Simulation summary

Crystal & Space group & System & Theory & Remark & Result \\
\hline
RuV2WO10 & Pmn21 & +3% biaxial strain in the (001) plane & DFT (PBE) & - & strain energy E$_{s}$ 11.55 meV atom⁻¹; mean biaxial stress (tension positive) 3.835 GPa \\
MgInAlO$_{4}$ & R3m, no. 160 & +0.5% uniaxial strain along [0001] & DFT (PBEsol) & - & strain energy E$_{s}$ 0.137 meV atom⁻¹; tension-positive uniaxial stress 0.991 GPa \\
ordered Ga$_{0.75}$Al$_{0.25}$P$_{0.75}$Sb$_{0.25}$ & P3m1, no. 156 & +3% biaxial strain in the (10-10) plane & GFN1-xTB (tight binding) & - & strain energy E$_{s}$ 16.28 meV atom⁻¹; mean biaxial stress (tension positive) 3.644 GPa \\
Ta$_{2}$NbC$_{3}$ & P-6m2, no. 187 & -1% uniaxial strain along [0001] & r2SCAN meta-GGA & doubtful: the k-mesh, or the interpolation on it, may be too coarse & strain energy E$_{s}$ 2.074 meV atom⁻¹; tension-positive uniaxial stress -5.934 GPa \\
wurtzite MgO & P63mc & -1.6% uniaxial strain along [1-100] & DFT (PBEsol) & - & strain energy E$_{s}$ 1.047 meV atom⁻¹; tension-positive uniaxial stress -1.721 GPa \\
Fe$_{4}$Co$_{3}$Pd & Im-3m, no. 229 & +2.4% shear strain between [001] and [110] & MACE-MPA-0 (machine-learned potential) & - & strain energy E$_{s}$ 3.071 meV atom⁻¹; shear stress 3.333 GPa \\
Ti$_{5}$V$_{2}$C$_{2}$N$_{5}$ & R3m, no. 160 & +3% biaxial strain in the (0001) plane & PET-OMAD-S (machine-learned potential) & - & strain energy E$_{s}$ 24.77 meV atom⁻¹; mean biaxial stress (tension positive) 13.83 GPa \\
zinc-blende ZnSe & - & -1.5% biaxial strain in the (001) plane & DFT (PBE) & - & strain energy E$_{s}$ 2.167 meV atom⁻¹; mean biaxial stress (tension positive) -1.071 GPa \\
Ba$_{2}$SnPbO$_{6}$ & Fm-3m, no. 225 & +1.6% biaxial strain in the (110) plane & DFT (PBEsol) & - & strain energy E$_{s}$ 5.734 meV atom⁻¹; mean biaxial stress (tension positive) 3.937 GPa \\
nichromite (nickel chromite) & - & -2.25% uniaxial strain along [001], other dimensions held & rigid-ion Morse (force field) & - & strain energy E$_{s}$ 4.425 meV atom⁻¹; tension-positive uniaxial stress -5.998 GPa \\
Si$_{2}$CGe & Pmn2$_{1}$, no. 31 & -1.5% biaxial strain in the (001) plane & DFT (PBE) & doubtful & strain energy E$_{s}$ 4.721 meV atom⁻¹ \\
ordered W$_{0.5}$Mo$_{0.5}$S$_{1.5}$Se$_{0.5}$ & P3m1, no. 156 & +2% biaxial strain in the (0001) plane, other dimensions held & PET-MAD-S 1.6+D3(BJ) (machine-learned potential) & - & strain energy E$_{s}$ 12.85 meV atom⁻¹; mean biaxial stress (tension positive) 5.355 GPa \\